First-principles data

Compound	System	Method	Mean length of the C-Cu bonds to the surface [Å]	Mean length of the N-Cu bonds to the surface [Å]	Mean Bader charge of a molecule's largest adsorbed fragment [e]	Change in the cell's dipole moment from the uninhibited surface (positive if its positive end points outward) [e Å]
clean (111) surface of copper	inhibitor layer of p-toluidine (bound by toluidine → C7H8N* + ½ H2), 1.48 nm² supercell, coverage of 0.7 molecules/nm²	r2SCAN+rVV10	2.31	2.01	-0.46	0.63